DFT results

one-shot HSE06 on r²SCAN+rVV10 orbitals and geometries predicts that a freestanding (111)-oriented monoclinic HfO2 (P21/c) thin film with a thickness of 5 cation layers (with 4 × (O replaced by NH) on each face per 49 Å² cell) (remark: not checked against measurements; sensitive to the arrangement of H; the k-mesh can miss a band edge) has an ionisation energy (mean of both faces) of 5.70 eV, an electron affinity referenced to the mean vacuum level of the two surfaces of 0.89 eV and a calculated band gap E_g (counting any surface states) of 4.82 eV.
one-shot HSE06 on r²SCAN+rVV10 orbitals and geometries gives a free-standing (111) film of 5 cation layers cut from monoclinic (P21/c) Hf0.5Zr0.5O2 (Hf and Zr in alternate planes, in-plane lattice relaxed, with areas as cut, bare) (remark: this method missed its lab check; the k-mesh can miss a band edge) a mean bulk-based ionization potential (IP) of the top and bottom surfaces of 7.99 eV.
r²SCAN+rVV10 gives a substrate-free ZrO2 film with a thickness of 8 cation layers, cut parallel to the (001) plane of the polar Pca21 crystal (polar axis c, with 1 × (OH⁻ added on the positive face and H⁺ added on the negative face) per 27 Å² cell) (remark: the same calculation in HSE06 missed its lab check; sensitive to the arrangement of H; the k-mesh can miss a band edge) a bulk-referenced IP on the positive side of the polarization of 6.83 eV and an IE from the bulk valence band edge (P⁻ face) of 6.70 eV.